DFT results

[DFT-r2SCAN] orthorhombic PdPtGe₂ [Pmn2₁]: mean Pd–neighbor distance (10 nearest neighbors) = 2.746 angstrom